{"compound": "orthorhombic V₂WRh₅ intermetallic", "space_group": "Pbam, orthorhombic", "method": "r²SCAN", "volume [Å³/atom]": 14}
{"compound": "monoclinic PdTi₂Se₄ (palladium titanium selenide)", "space_group": "C2/m, monoclinic", "method": "r²SCAN", "elastic constant (C11) [GPa]": 99.5, "elastic constant (C12) [GPa]": 47.8, "elastic constant (C13) [GPa]": 57.5, "elastic constant (C22) [GPa]": 135, "elastic constant (C23) [GPa]": 55.7, "elastic constant (C33) [GPa]": 120}
{"compound": "Ti6Bi2P", "space_group": "P-62m", "method": "r²SCAN", "elastic constant (C11) [GPa]": 182, "elastic constant (C12) [GPa]": 95.9, "elastic constant (C13) [GPa]": 86.1, "elastic constant (C33) [GPa]": 152, "elastic constant (C44) [GPa]": 66.5}
{"compound": "monoclinic MnAuCl₄ (manganese gold chloride)", "space_group": "C2/c, monoclinic", "method": "r²SCAN+U+rVV10", "electron mass within layers [m_e]": 5.8, "electron density of states mass [m_e]": 8.3, "effective density of conduction states at 300 K [per cm³]": 6e+20, "distance to the next conduction band of its spin [eV]": 0.00, "hole mass [m_e]": 5.6, "hole mass within layers [m_e]": 3.8}
{"compound": "monoclinic ZrSrSi₂O₇", "space_group": "P2₁/c, monoclinic", "method": "r²SCAN", "quadrupole coupling size (Zr) [MHz]": 11.0, "highest NQR line (Zr) [MHz]": 3.25}
{"compound": "monoclinic Ca₃UO₆ (calcium uranium oxide)", "space_group": "P2₁/c, monoclinic", "method": "r²SCAN", "r2SCAN gap without the coupling [eV]": 2.41}
{"compound": "triclinic Li₄As₂O₇", "space_group": "P-1, triclinic", "method": "r²SCAN", "energy above hull [meV/atom]": 8, "cohesive energy [eV/atom]": 4.39, "density [g/cm³]": 3.19}
{"compound": "tetragonal Sc₄WRu₅ intermetallic", "space_group": "P4/mmm, tetragonal", "method": "r²SCAN", "nearest neighbours (W–Ru) [Å]": 2.67, "nearest neighbours (Sc–Ru) [Å]": 2.69}
{"compound": "orthorhombic Sr₂Ag₄Al₃ intermetallic", "space_group": "Fmmm, orthorhombic", "method": "r²SCAN", "width of hyperbolic range [eV]": 0.00, "mean interband ε2 from 800 to 2500 nm": 41}
{"compound": "monoclinic NaRuCl₅ (sodium ruthenium chloride)", "space_group": "C2/c, monoclinic", "method": "r²SCAN+rVV10 shifted to the HSE06 gap", "calculated onset above band gap [eV]": 0.04, "onset of direct absorption at 10 per μm [eV]": 1.69, "direct absorption at 589 nm [per μm]": 3.7, "efficiency of an ideal solar cell 0.5 μm thick by direct absorption [%]": 29.0}
{"compound": "YMnC2", "space_group": "Amm2", "method": "r²SCAN", "formation energy [eV/atom]": -0.4}
{"compound": "Hf2ZrIn", "space_group": "P4/mmm", "method": "r²SCAN", "permittivity at 633 nm (ε1)": -7.6, "permittivity at 633 nm (ε2)": 22}